rhombohedral Al<sub>3</sub>In<sub>2</sub>As<sub>2</sub>Sb<sub>3</sub> (space group R3m, rhombohedral) / PBEsol / lowest optical phonon frequency at Γ (imaginary shown as negative) 32.89 cm-1
monoclinic yttrium niobate (space group P2/c, monoclinic), +2.4% [100] uniaxial strain / HSE06 / lowest optical phonon frequency at Γ (imaginary shown as negative) 141.3 cm-1
tetragonal ZnPt<sub>4</sub>Mg<sub>3</sub> (space group I4/mmm, tetragonal) / HSE06 / lowest optical phonon frequency at Γ (imaginary shown as negative) 78.33 cm-1
tetragonal Al<sub>3</sub>P<sub>2</sub>Sb (space group I-4m2, tetragonal), +2% [001] uniaxial strain / PBEsol / lowest optical phonon frequency at Γ (imaginary shown as negative) 78.57 cm-1 / lattice thermal conductivity (κ<sub>xx</sub> + κ<sub>yy</sub> + κ<sub>zz</sub>)/3 at room temperature 26.03 W/mK / κ<sub>lat</sub> ⊥ c at room temperature 30.33 W/mK / isotopically pure lattice thermal conductivity κ<sub>pure</sub> at room temperature, averaged over x, y and z 26.35 W/mK